Calculated properties

[HSE06 ΔSCF on r²SCAN+rVV10 geometries] hydroxylated monoclinic HfO2(-111) surface (2.3 terminal OH/nm², 2.3 bridging OH/nm²), surface Hf atom (bonded to 7 O, and to F of the adsorbate; 1.9 Å below the adsorbate-free surface's top heavy atom) beside intact adsorbed WF6, coverage = 0.76/nm2 (remark: its lab check passed, but had no case like this; its calibration, in a metal, may not carry over; less sure for a transition metal in a compound): E_B(Hf 4f7/2) (adsorbate-free surface E_vac = 0, calibrated to one experimental line) = 21.76 eV